DFT results

At the r²SCAN+U level, mullite-type LaMn2O5 shows a c-axis electron effective mass of 2.5 m_0 and a me*[100] of 19 m_0.
According to r2SCAN, Zr2FeNiSb2 [R3m] has an in-plane electron effective mass m*ab of 1.1 m_0 and a c-axis electron effective mass of 1.4 m_0.
According to r2SCAN, orthorhombic BaAgScS3 [#63] has a me*[100] of 0.51 m_0, a conduction-band effective mass along b of 1.8 m_0 and a c-axis electron effective mass of 1.9 m_0.
At the r²SCAN+rVV10 level, CsYMgSe3 [Cmcm] shows a me*[100] of 0.40 m_0, a c-axis electron effective mass of 0.70 m_0 and a conduction-band effective mass along b of 2.7 m_0.